Crystal & Space group & System & Functional & Theoretical shear strength [GPa] & Critical shear strain γ_c at peak stress [%] \\
\hline
Ti₄MoC₄ & I4/m, No. 87 & plane: (0 0 1), along: 1 0 0 & r2SCAN meta-GGA & 24.8 & 30 \\
Cr₅B₂P & I4/mcm, No. 140 & plane: (0 0 1), along: 1 0 0 & DFT (PBEsol) & 31.4 & 28 \\